{"formula": "ZrTiN2 (110)", "sg": "P4/mmm, #123", "case": "4.4 Å film", "xc": "DFT-LDA", "mean nearest-neighbour (NN) spacing [Å]": 2.083, "slab thickness between the outermost nuclei [Å]": 2.217, "shortest interatomic distance d_min [Å]": 2.038}
{"formula": "ZrTiS2Se2", "sg": "Pm", "case": "As substituting for S (next to 1 Ti and 2 Zr), 1 in 8", "xc": "PBE+D3(BJ)", "average DOS within approximately ±0.4 eV of the Fermi level [states/eV per atom]": 0.255}
{"formula": "CsI", "sg": "Fm-3m", "case": "neutral Cs-on-I antisite, 32-atom cell", "xc": "PBEsol+D3(BJ)", "calculated largest energy gap near the Fermi level [eV]": 3.360, "calculated energy gap between occupied and unoccupied states [eV]": 0.359, "measured": "undoped CsI (Pm-3m): band gap 6.2 eV"}
{"formula": "La2Pd2Cd", "sg": "P4/mbm", "xc": "MACE-MPA-0 (machine-learned potential)", "mean atomic volume [A^3/atom]": 25.3}
{"formula": "LaCu2Si2", "sg": "I4/mmm, #139", "xc": "PET-MAD-S 1.6 (machine-learned potential)", "ΔHf [eV atom⁻¹]": -0.60}
{"formula": "HfTaC2", "sg": "P4/mmm, #123", "xc": "GGA-PBEsol", "mean atomic volume [A^3/atom]": 11.5}
{"formula": "P-AuBr", "case": "freestanding sheet, 1 layer", "xc": "PBE+D3(BJ)", "mean nearest-neighbour (NN) spacing [Å]": 2.505, "vertical distance between the top and bottom atoms [Å]": 4.093, "unit-cell parameter a [Å]": 5.777, "lattice parameter b [Å]": 5.942}
{"formula": "Pd4Te5S3", "sg": "R3, #146", "xc": "MACE-MPA-0 (machine-learned potential)", "remark": "doubtful: the cell and its end members may not have kept one structure", "ΔH_mix relative to PdTe2 (Pa-3) and PdS2 (Pa-3) [meV atom⁻¹]": 39.40}
{"formula": "In2GaAl2N5", "sg": "Imm2, #44", "xc": "DFT-LDA", "remark": "doubtful", "harmonic average of the effective mass of holes over crystal directions [m_e]": 0.995}
{"formula": "Sc2Se2Te", "sg": "R-3m, #166", "case": "freestanding sheet, 3 layers", "xc": "optB86b-vdW", "ionization potential (IP) [eV]": 5.81}
{"formula": "InAlAsSb (11-20)", "sg": "R3m, #160", "case": "8.6 Å film", "xc": "GGA-PBEsol", "electron affinity χ [eV]": 4.08}
{"formula": "Mg4ZnO5", "sg": "I4/m, #87", "xc": "GGA-PBEsol", "remark": "without LO-TO splitting", "ω_max(Γ) [cm^-1]": 522}